YScGa6Al4N12 (C2) / hybrid DFT (HSE06) / onset energy of strong light absorption (abs. coeff. 10/μm) 4.703 eV / optical reflectivity at a wavelength of 589 nm 15.11 % / refractive index at 589 nm 2.272 / imaginary refractive index (589 nm) 0.000 / refractive index at 193 nm 3.086 / imaginary refractive index (193 nm) 0.871
In2GaN3 (P31m), V_Ga^× center, 36-atom supercell / HLE17 / onset energy of strong light absorption (abs. coeff. 10/μm) 2.269 eV / optical reflectivity at a wavelength of 589 nm 18.27 % / refractive index at 589 nm 2.418 / imaginary refractive index (589 nm) 0.389 / refractive index at 193 nm 2.010
Sn11Si (C2) / hybrid DFT (HSE06) / onset energy of strong light absorption (abs. coeff. 10/μm) 1.065 eV / optical reflectivity at a wavelength of 589 nm 61.65 % / refractive index at 589 nm 5.555 / imaginary refractive index (589 nm) 3.868 / refractive index at 193 nm 0.699 / imaginary refractive index (193 nm) 2.313
MgAsSe3 (R-3) / HSE06+D3 / onset energy of strong light absorption (abs. coeff. 10/μm) 2.805 eV / optical reflectivity at a wavelength of 589 nm 22.97 % / refractive index at 589 nm 2.841 / imaginary refractive index (589 nm) 0.000 / refractive index at 193 nm 2.397 / imaginary refractive index (193 nm) 1.512